{"formula": "YIn2SnSe4", "sg": "P2/m", "case": "neutral Sn_{In} (site 1 of 2), 32-atom simulation cell, with respect to the elemental phases", "xc": "PBEsol", "defect formation energy [eV]": -0.2}
{"formula": "SrIr4In6 (001) surface", "sg": "I-42m", "case": "5.0 Å thick", "xc": "PBEsol", "N(E) within ~0.2 eV of E_F [states/eV per atom]": 1.025}
{"formula": "RhCo", "sg": "P-3m1", "xc": "HSE06", "remark": "doubtful: the cells may be in different spin or electronic states, so their differences needn't come from the stated change", "N(E) within ~0.2 eV of E_F [states/eV per atom]": 0.510, "spin polarization near the Fermi level [%]": -20.04, "maximum local spin moment [Bohr magnetons]": 2.192}
{"formula": "SrCa2Al", "sg": "P4/mmm", "case": "neutral Sr_{Ca}, 32-atom simulation cell, with respect to the elemental phases", "xc": "BEEF-vdW", "remark": "doubtful: it includes the strain energy of another functional's geometry", "defect formation energy [eV]": 0.0}
{"formula": "K2PbSeTe", "sg": "P-1", "case": "Au_{Pb}, 1 out of 6", "xc": "r²SCAN+rVV10", "substitution energy [eV]": 1.2}
{"formula": "Mg2Cd3Se2Te3 (010) surface", "sg": "Imm2", "case": "6.7 Å thick", "xc": "r2SCAN", "E_surf [J/m^2]": 0.4}
{"formula": "YZrCu2Ga2", "sg": "P-6m2", "xc": "PBEsol", "c33 [GPa]": 125.8, "c44 [GPa]": 59.33, "Poisson's ratio ν_H in the Hill approximation": 0.263, "v_L (polycrystal) [km/s]": 5.091, "polycrystalline transverse sound velocity [km/s]": 2.887, "elastic Debye temperature θ_D [K]": 368.6}
{"formula": "CaAu3Sn3 (010) surface", "sg": "P21/m", "case": "9.4 Å thick", "xc": "vdW-DF2", "computed bandgap energy [eV]": 0.0}
{"formula": "PtSi4P4", "sg": "P1", "xc": "r2SCAN", "lattice parameter a [angstrom]": 5.107, "lattice constant b [angstrom]": 5.940, "c-axis length [angstrom]": 6.144}
{"formula": "NbW2AlN4", "sg": "Pm", "xc": "r²SCAN+SOC", "N(E) within ~0.4 eV of E_F [states/eV per atom]": 0.330}
{"formula": "Sc2FeAl4Ge2 (100) surface", "sg": "I4/mmm", "case": "6.0 Å thick", "xc": "r2SCAN", "E_surf [J/m^2]": 1.5}
{"formula": "Ni3RuCo4Si3Ge", "sg": "Pm", "xc": "HSE06", "total magnetic moment per atom [μB per atom]": 0.5}
{"formula": "Ag9Cu", "sg": "P4/mmm", "case": "(110) surface, 4.1 Å film", "xc": "PBEsol", "remark": "doubtful", "N(E) within ~0.2 eV of E_F [states/eV per atom]": 0.246}
{"formula": "CsNaTe (100) surface", "sg": "P4/nmm", "case": "7.9 Å thick", "xc": "LDA", "computed lowest direct band-gap energy E_dir [eV]": 1.473}
{"formula": "NbSn2Se2S4", "sg": "C2/m", "xc": "LDA", "remark": "doubtful: it includes the strain energy of another functional's geometry", "mixing energy relative to NbSn2S6 and NbSn2Se6 in the C2/m structure [meV/atom]": 9.770}
{"formula": "HfZrTa2Se8", "case": "neutral Vac_{Se} (next to 2 Hf and 1 Ta) in a sheet, 36-atom simulation cell, with respect to the elemental phases", "xc": "r²SCAN+SOC", "remark": "doubtful: it includes the strain energy of another functional's geometry", "defect formation energy [eV]": 2.7}